DFT results

When an M-phase (P21/c) HfO2 (-111) film with 6 layers of metal ions and vacuum on both sides (2 H2O on each face, 2 Al_Hf + 1 V_O per 44 Å² cell, dopants in the subsurface cation layer) is calculated with r²SCAN+rVV10 (remark: this method missed its lab check), the E(Al in the given layer) − E(Al at the film center) is -0.397 eV per Al.

We ran PBEsol on r²SCAN+rVV10 geometries on an unsupported 6-cation-layer ZrO2 (101) slab cleaved from the tetragonal P42/nmc phase (indexed on a 3.6 × 3.6 × 5.2 Å cell, with 2 H2O taken up on each face, doped with 2 Al for Zr and 1 O vacancy per 45 Å² cell, dopants in the second cation layer) (remark: the same calculation in r2SCAN+rVV10 missed its lab check; includes a lasting rearrangement of the host; the doped film is only metastable with the dopants in the middle) and found that its E(Al in the given layer) − E(Al at the film center) is -0.369 eV per Al.